Task: estimate the DFT-HSE06 result for the Ta interstitial (Ta_i) in β-Si3N4 (P63/m) (overall spin moment 3 μB when the defect charge is +2, 2 μB when it is +1) (remark: such values missed their lab check).
Answer: relaxation energy (charge +2, from the geometry of charge +1) 0.64 eV, Huang Rhys factor (charge +2, from the geometry of charge +1) 8.7, effective phonon energy (charge +2, along the +2/+1 configuration coordinate) 62 meV, relaxation energy (charge +1, from the geometry of charge +2) 0.58 eV, Huang Rhys factor (charge +1, from the geometry of charge +2) 8.1 and effective phonon energy (charge +1, along the +2/+1 configuration coordinate) 58 meV